DFT results

r2SCAN with spin–orbit coupling run on ordered Mg0.75Hg0.25O in Cmmm, electrons finished: highest power factor over relaxation time (300 K) = 2.1 ×10¹⁰ W/(m K² s), highest power factor over relaxation time (600 K) = 5.8 ×10¹⁰ W/(m K² s), highest power factor over relaxation time (900 K) = 10 ×10¹⁰ W/(m K² s)
HSE06 with spin–orbit coupling run on Sr6P3N in R-3, electrons finished: Seebeck coefficient at 900 K (doping 1e+18 per cm³) = -464 μV/K, Seebeck coefficient at 900 K (doping 1e+19 per cm³) = -270 μV/K, Seebeck coefficient at 900 K (doping 1e+20 per cm³) = -108 μV/K
DFT-r2SCAN run on SrSiO3 in P212121 finished: elastic constant (C11) = 124 GPa, elastic constant (C12) = 44.4 GPa, elastic constant (C13) = 30.9 GPa, elastic constant (C22) = 121 GPa, elastic constant (C23) = 36.9 GPa, elastic constant (C33) = 111 GPa
DFT-r2SCAN run on Ta7Fe6 in R-3m finished: mean linear thermal expansion (1000 K) = 6.3 ppm/K, mean linear thermal expansion (1300 K) = 6.3 ppm/K
DFT-r2SCAN run on ZnGa2SiAs4 in I-42m finished: strongest infrared line = 385 cm-1, strongest infrared line's intensity = 434 km/mol, total infrared intensity = 1516 km/mol, highest polar longitudinal frequency = 392 cm-1
DFT-r2SCAN run on Ba2In2O5 in C2/m finished: isochoric specific heat at 298 K = 0.329 J/(g K)
r2SCAN+rVV10 and r2SCAN run on MoSeS in P-6m2 finished: elastic constant (C11) = 209 GPa, elastic constant (C12) = 52.5 GPa, elastic constant (C13) = 10.9 GPa, elastic constant (C33) = 48.6 GPa, elastic constant (C44) = 15.7 GPa
r2SCAN+rVV10 run on C2H8Co2O8P2 in P21/c finished: highest phonon frequency = 3618 cm-1, highest longitudinal phonon frequency at gamma = 3618 cm-1
r2SCAN+U run on MgInCrO4 in P4122, at 300 K finished: lattice thermal conductivity within one 100 nm grain (a) = 10 W/(m K), lattice thermal conductivity within one 100 nm grain (b) = 10 W/(m K), lattice thermal conductivity within one 100 nm grain (c) = 11 W/(m K)
r2SCAN+rVV10 run on C2H8Li2N8O8 in C2/c finished: mean phonon frequency (Li) = 330 cm-1, mean phonon frequency (C) = 918 cm-1, mean phonon frequency (O) = 425 cm-1, mean phonon frequency (N) = 757 cm-1, mean phonon frequency (H) = 1697 cm-1
DFT-HSE06 run on NaCHN4·H2O in Pmma finished: electronic permittivity = 2.33, refractive index = 1.53, birefringence = 0.205, reflectance below the gap = 0.043, electronic polarisability = 7.35 Å³ per formula unit
r2SCAN with spin–orbit coupling run on RbTmS2 in R-3m, holes finished: Seebeck coefficient at 900 K (doping 1e+18 per cm³) = 705 μV/K, Seebeck coefficient at 900 K (doping 1e+19 per cm³) = 508 μV/K, Seebeck coefficient at 900 K (doping 1e+20 per cm³) = 314 μV/K, Seebeck coefficient at 900 K (doping 1e+21 per cm³) = 150 μV/K
DFT-r2SCAN run on Ag2BeSnS4 in I-4 (remark: signs depend on the cell's orientation) finished: piezoelectric stress coefficient (e14) = 0.35 C/m², piezoelectric stress coefficient (e15) = -0.01 C/m², piezoelectric stress coefficient (e31) = 0.06 C/m², piezoelectric stress coefficient (e36) = 0.11 C/m²
DFT-r2SCAN run on melilite-type Sr2ZnGe2O7 finished: highest polar longitudinal frequency = 863 cm-1
DFT-r2SCAN run on Y6Al2SiS14 in P3 (remark: signs depend on the cell's orientation) finished: Pockels coefficient (r33) = -2.88 pm/V, Pockels coefficient (r13) = 1.50 pm/V, Pockels coefficient (r51) = 0.55 pm/V, Pockels coefficient (r11) = -0.44 pm/V, Pockels coefficient (r22) = -0.36 pm/V, Pockels coefficient (r41) = 0.06 pm/V
r2SCAN with spin–orbit coupling run on Li2ZrF6 in C2/c, electrons (remark: The electrons are so heavy that they may hop rather than move in bands, which the calculation assumes) finished: Seebeck coefficient at 900 K (doping 1e+18 per cm³) = -829 μV/K, Seebeck coefficient at 900 K (doping 1e+19 per cm³) = -631 μV/K, Seebeck coefficient at 900 K (doping 1e+20 per cm³) = -432 μV/K, Seebeck coefficient at 900 K (doping 1e+21 per cm³) = -231 μV/K